DFT results

r2SCAN on HSE06 geometries run on rutile SnO2 in P42/mnm, #136, Nb on the Sn site neighboring a Sn vacancy defect, charge -2, spin 1/2, about C1 symmetry finished: N↑ − N↓ summed over all Nb atoms = 0.00 electrons, N↑ − N↓ summed over all O atoms = 1.02 electrons, N↑ − N↓ summed over all Sn atoms = -0.02 electrons